First-principles data

Q: What does HSE06 give for a H interstitial defect in alpha-alumina in R-3c (charge 0, spin 1/2, about S6 symmetry, nucleus: Al with 6 O at 1.85 to 1.97 Å, 3.66 Å from the atom with the most spin, mean of 6 alike) (remark: this charge is never the stable one; the isotropic part lacks core polarization)?
A: The ²⁷Al principal hyperfine constant Aii (smallest in magnitude) is 4.06 MHz, the intermediate-magnitude principal value of the ²⁷Al hyperfine tensor is 4.27 MHz and the largest-magnitude principal value of the ²⁷Al hyperfine tensor is 6.16 MHz.

Q: What does HSE06 give for a P-on-Al substitution in aluminum nitride (charge -3, spin 1/2, about C1 symmetry, nucleus: Al with 4 N at 1.85 to 1.90 Å, 5.64 Å from the atom with the most spin) (remark: this charge is never the stable one; rough, as it's sensitive to the k-mesh; the isotropic part lacks core polarization)?
A: The ²⁷Al principal hyperfine constant Aii (smallest in magnitude) is 8.98 MHz, the intermediate-magnitude principal value of the ²⁷Al hyperfine tensor is 9.41 MHz and the largest-magnitude principal value of the ²⁷Al hyperfine tensor is 10.0 MHz.